DFT results

| formula | symmetry | system | method | remark | result |
|---|---|---|---|---|---|
| Bi3Sn2Au6Sb | Amm2 | uniaxial strain ε = +1.6% along [001] | r2SCAN+SOC | - | electronic DOS in a window of about ±0.4 eV centered on the Fermi energy 0.399 states/eV per atom |
| BiIn5Te9 | Cm | - | rev-vdW-DF2 | doubtful: this method may have relaxed the cell to another structure than the given one | electronic DOS in a window of about ±0.4 eV centered on the Fermi energy 0.343 states/eV per atom |
| SnCo3Fe2 | P-3m1 | in the Fe2Co3Ga lattice | r²SCAN | - | electronic DOS in a window of about ±0.4 eV centered on the Fermi energy 0.517 states/eV per atom; spin polarisation of the electronic states near the Fermi level -47.52 %; maximum local spin moment 3.047 μ_B |
| Rh6ZrHf3Y2 | I4mm | - | PBEsol | - | electronic DOS in a window of about ±0.4 eV centered on the Fermi energy 0.784 states/eV per atom |
| CoIrZrMg | P-43m | - | LDA | - | electronic DOS in a window of about ±0.4 eV centered on the Fermi energy 0.494 states/eV per atom; spin polarisation of the electronic states near the Fermi level 2.82 %; maximum local spin moment 0.487 μ_B |
| titanium digermanide | Pnma | in the WGe2 lattice | PBEsol | doubtful: a control may not isolate what it is meant to, or may not be quite as described | electronic DOS in a window of about ±0.4 eV centered on the Fermi energy 0.414 states/eV per atom |
| Co7Ni5 | Pmm2 | +2% uniaxial strain along [001] | HSE06 | doubtful: the cell isn't fully relaxed | electronic DOS in a window of about ±0.4 eV centered on the Fermi energy 0.324 states/eV per atom; spin polarisation of the electronic states near the Fermi level -31.32 %; maximum local spin moment 2.261 μ_B; elastic strain energy -22.99 meV atom⁻¹; uniaxial tensile stress (negative in compression) 0.174 GPa |
| Hg2GeSiAs4 | Fmm2 | - | r²SCAN | - | electronic DOS in a window of about ±0.4 eV centered on the Fermi energy 0.202 states/eV per atom |
| Al7N5P2 | I-4m2 | - | vdW-DF2 | - | electronic DOS in a window of about ±0.4 eV centered on the Fermi energy 0.066 states/eV per atom |
| HfZr2Pt2NiAl3 | Ima2 | - | r²SCAN | - | electronic DOS in a window of about ±0.4 eV centered on the Fermi energy 0.384 states/eV per atom |
| Cu4Ni8Nb3Ta | Fmm2 | - | LDA | - | electronic DOS in a window of about ±0.4 eV centered on the Fermi energy 0.636 states/eV per atom |
| zirconium dodecaboride | Fm-3m | -1% (001) biaxial strain | LDA | - | electronic DOS in a window of about ±0.4 eV centered on the Fermi energy 0.101 states/eV per atom |